formula & system & method & remark & result \\
\hline
bare W(110) & reaction WCl5 → WCl4* + Cl* at a full inhibitor layer of (dimethylamino)trimethylsilane (bound by SiMe3(NMe2) → SiC5H14N* + ½ H2; 2.0 per nm²), 1.48 nm² cell, gas at 10 Pa & transition-state theory on rev-vdW-DF2//r²SCAN+rVV10 & not checked against measurements; from a constrained structure, not a true saddle; other bonds change too; the inhibitors move aside, over an unknown barrier; with estimated vibrations & base-10 logarithm of the reverse rate coefficient in s⁻¹ at 400 °C 9.2 \\
a-HfO₂ (6.7 OH/nm²) & reaction O-H* + HfCp(NMe2)3 → O-Hf(C5H5)(NMe2)2* + HNMe2 (HfCp(NMe2)3 = (cyclopentadienyl)tris(dimethylamido)hafnium) at a full inhibitor layer of CF3COOH (bound by CF3COOH + OH* → C2O2F3* + H2O; 4.2 per nm²), 1.19 nm² cell, gas at 10 Pa & transition-state theory on ωB97M-V//r²SCAN+rVV10 & not checked against measurements; a surface atom is drawn up, over an unknown barrier; an unconfirmed saddle; one patch of a glass that a learned potential made; with estimated vibrations & base-10 logarithm of the reverse rate coefficient in s⁻¹ at 250 °C 1.9 \\
a-Al₂O₃ (7.2 OH/nm²) & reaction OH* + AcOH → OAc* + H2O (AcOH = acetic acid), 1.11 nm² cell, gas at 10 Pa & transition-state theory on HSE06-D3(BJ)//r²SCAN+rVV10 & r2SCAN+rVV10 missed its lab check on sticking probabilities; one patch of a glass that a learned potential made; the slab has a lower form; with estimated vibrations & base-10 logarithm of the reverse rate coefficient in s⁻¹ at 250 °C 12.1; log10 of the reactive sticking coefficient at 250 °C 0.0 \\
bare Ru(0001) & reaction TiCl4 → TiCl3* + Cl* at a full inhibitor layer of acetylacetone (enol) (bound by Hacac → C5H7O2* + ½ H2; 2.5 per nm²), less one molecule per cell,, 1.57 nm² cell, gas at 10 Pa & transition-state theory on optB88-vdW//r²SCAN+rVV10 & not checked against measurements; from a constrained structure, not a true saddle; other bonds change too; with estimated vibrations & base-10 logarithm of the reverse rate coefficient in s⁻¹ at 250 °C 12.5; log10 of the reactive sticking coefficient at 250 °C -0.3 \\